Simulation summary

2H-MoTe2 in P63/mmc, Au on Mo's site | HSE06 (remark: this charge state isn't settled) | shortest Au–Te bond length, q = -2 2.62 Å | Δr(Au) from the lattice site, q = -2 0.81 Å